First-principles data

[r2SCAN on r2SCAN+rVV10 geometries] amorphous-phase GeSe2, one HF molecule (remark: not checked against measurements; a learned potential made the glass; in some cells a lower path may be missing, or what the saddle joins is unconfirmed, or the top is approximate, as no saddle converged): gas permeation barrier, taken as the maximum insertion energy along the easiest path through the glass with respect to the free gas (median of 5 supercells) = 0.10 eV, 5-cell median of the bottleneck energy on the easiest diffusion path through the glass, relative to the most stable site = 0.44 eV
[r2SCAN on r2SCAN+rVV10 geometries] amorphous GeS2, one HF molecule, at one cell's bottleneck, in a ring of 8 Ge and 8 S atoms, centred 2.41 Å from the nearest atom of the undisturbed glass, closest contact H to S 1.97 Å (remark: not checked against measurements; a learned potential made the glass): permeation barrier (highest point on the lowest-barrier path through the glass, relative to the free gas) = 0.09 eV, ETS − E_min for diffusion (TS: highest point of the easiest path through the glass, min: lowest-energy site) = 0.46 eV
[r2SCAN+rVV10] amorphous TiSi2O6, one N2 molecule, at one cell's bottleneck, in a ring of 1 Ti, 7 Si and 8 O atoms, centred 1.7 Å from the nearest atom of the undisturbed glass, closest contact N to O 2.64 Å (remark: not checked against measurements; a learned potential made the glass): permeation barrier (highest point on the lowest-barrier path through the glass, relative to the free gas) = 0.97 eV, ETS − E_min for diffusion (TS: highest point of the easiest path through the glass, min: lowest-energy site) = 1.35 eV, change in the permeation barrier due to zero-point motion = 0.06 eV
[rev-vdW-DF2 on r2SCAN+rVV10 geometries] amorphous-phase Nb2O5, one triplet O2 molecule, at one cell's bottleneck, in a ring of 8 Nb and 8 O atoms, centred 1.94 Å from the nearest atom of the undisturbed glass, closest contact O to O 2.37 Å (remark: not checked against measurements; a learned potential made the glass; bonds of the glass change; the search can miss sites where the gas takes an electron or reacts; a lower path may be missing): permeation barrier (highest point on the lowest-barrier path through the glass, relative to the free gas) = 1.99 eV